Simulation summary

Compound & Space group & Method & Spectral width of the transparent region above the lowest plasmon frequency [eV] & Spectral width of the hyperbolic region [eV] & CIE 1976 a,b chroma & L* & Redness (a*) & CIE b* \\
\hline
NaLi2Au & Fm-3m & r2SCAN meta-GGA & 0.04 & 0.00 & 1 & 95 & 0.00 & 1 \\